RPBE//r2SCAN+rVV10 gives the ligand transfer Cl* + Al(CH3)3 → CH3* + AlCl(CH3)2, which hands CH3 to a top Co atom (originally bonded to 5 Cl) on CoCl2(10-14) (1.49 nm² cell) (remark: r2SCAN+rVV10 missed its lab check on barriers; a higher saddle may lie on the way; a lower path may exist) an activation barrier (from the adsorbed state) of 0.66 eV, a transition-state energy (relative to the separated reactants) of 0.85 eV and an overall barrier (largest rise from any state to a later one, desorption included) of 0.85 eV.
DD-r2SCAN gives N(O) in ZrSiO4 in #141 (spin-polarized, total moment 2 μB at charge state +3 and 1 μB at charge state +2, not the lowest-energy structure but a metastable one at charge state +2) (remark: one charge is never the lowest (negative U); the same atoms are lower as another defect; one vibration describes it poorly; such barriers missed their lab check, and real ones can be far lower) a Marcus capture barrier (electron capture at charge +3) of 1.52 eV, a classical capture barrier from the configuration-coordinate curves (hole capture at charge +2) of 0.10 eV and a Marcus capture barrier (hole capture at charge +2) of 0.04 eV.
HSE06 (relaxed in HSE06) + transition-state theory with r2SCAN prefactors gives H_i in a-In-W-Zn-O (In:W:Zn = 3:1:2) (S6 (155-atom structural model)) (remark: a learned potential made the glass; the activation energy is too high, to judge by measurements on In-Ga-Zn oxides) a log10 of the defect's diffusivity in cm²/s (at 100 °C, Fermi level at the conduction band minimum, with trapping at charge -1) of -25.0, a log10 of the defect's diffusivity in cm²/s (at 200 °C, Fermi level at the conduction band minimum, with trapping at charge -1) of -19.7, a log10 of the defect's diffusivity in cm²/s (at 300 °C, Fermi level at the conduction band minimum, with trapping at charge -1) of -16.2 and a log10 of the defect's diffusivity in cm²/s (at 400 °C, Fermi level at the conduction band minimum, with trapping at charge -1) of -13.8.
ωB97M-V/SMD//B3LYP-D4 gives wet-chemical scission of the organosilicate low-k model compound Si(CH3)2(OH)–OSiH3 at its Si–O bond by HF2⁻ plus NH4⁺ in aqueous medium (reactants plus 3 explicit H2O, preformed etchant complex conc. 1 M, associative mechanism) (remark: this method missed its lab check; in ωB97M-V/SMD it lies below a neighboring minimum, so is no barrier from that side) a Gibbs energy of the second transition state relative to the separated reactants (Si-O breaks and H transfer, 25 °C) of 64.7 kJ/mol.
r2SCAN meta-GGA gives P42/nmc-phase Hf0.5Zr0.5O2 whose cation sites are 6.25% Sc and whose anion sites are 3.12% Cl (cell and ions relaxed to zero stress, single Hf15Zr15Sc2O62Cl2 SQS cell) (remark: not checked against measurements; the tetragonal cell is distorted, and is tetragonal only on average) a shortest edge of the pseudocubic cell of 5.123 Å, a middle edge of the pseudocubic cell of 5.137 Å and a longest edge of the pseudocubic cell of 5.268 Å.
HSE06 on r2SCAN+rVV10 geometries predicts that antipolar orthorhombic (Pbca) HfO2 with La on 12.5% of the cation sites and compensating vacancies on 3.12% of the O sites (clamped to the polar phase's (111) plane at +2% biaxial strain, in its own lowest orientation, one quasi-random Hf28La4O62 cell) (remark: not checked against measurements) has a theoretical band gap (counting any defect levels) of 5.50 eV.
RPBE//r2SCAN+rVV10 predicts that a neutral Y atom on Ga's site in GaN(000-1) surface with hydrogen adatoms (3/4 ML H, 1.05 nm² supercell) (remark: r2SCAN+rVV10 missed its lab check) has a segregation energy from the sixth atomic layer to the second atomic layer (negative if favourable) of -0.25 eV.
HSE06 hybrid DFT gives a Zn(Ga)-W(In) pair in indium gallium zinc oxide (InGaZnO4) in #10 (cations ordered, In site, first shell of 6 O with mean distance 2.19 Å, m_tot = 0 μB at q = +2 and 1 μB at q = +1) (remark: such values missed their lab check) a relaxation energy (charge +2, from the geometry of charge +1) of 1.09 eV, a Huang Rhys factor (charge +2, from the geometry of charge +1) of 51, an effective phonon energy (charge +2, along the +2/+1 configuration coordinate) of 18 meV, an effective phonon energy (charge +1, along the +2/+1 configuration coordinate) of 17 meV and an emission width at 0 K (hole capture at charge +1) of 0.36 eV.